DFT results

PET-OMat-S (machine-learned potential) gives Y2SnC [R-3m, No. 166] a ΔEf of -0.60 eV/atom.
DFT (PBEsol) predicts that Ta2WSiC4 [P3m1] (+1.6% biaxial strain in the (0001) plane, other dimensions held) has a mean density of states in a window of roughly ±0.2 eV centred on EF of 0.506 states/eV per atom, a total energy per atom referenced to zero strain of 9.367 meV per atom and an average in-plane stress (σxx + σyy)/2 (tensile > 0) of 7.040 GPa.
MACE-MPA-0 (machine-learned potential) predicts that CaMg2Pt2 [I4/mmm, No. 139] has an average volume per atom of 20.9 Å³/atom.
DFT (PBEsol) gives MoNiGa [P-62m, No. 189] a mean density of states in a window of roughly ±0.2 eV centred on EF of 1.183 states/eV per atom, a Hill-averaged shear modulus GH of 56.41 GPa, a VRH-averaged elastic modulus E of 155.5 GPa, a C11 of 281.2 GPa, a C12 of 184.5 GPa and a C13 of 178.6 GPa.